Compound & Space group & Functional & Result \\
\hline
VF3 & C2/c & r²SCAN+U & effective density of states in the conduction band at room temperature 9.6e+20 cm⁻³ \\
ordered MgSiAs$_{0.5}$P$_{1.5}$ & C2, no. 5 & DFT (r2SCAN) & one-dimensional r.m.s. amplitude of vibration of magnesium atoms at 0 K 0.060 Å; one-dimensional r.m.s. amplitude of vibration of silicon atoms at 0 K 0.048 Å; one-dimensional r.m.s. amplitude of vibration of arsenic atoms at 0 K 0.042 Å; one-dimensional r.m.s. amplitude of vibration of phosphorus atoms at 0 K 0.050 Å \\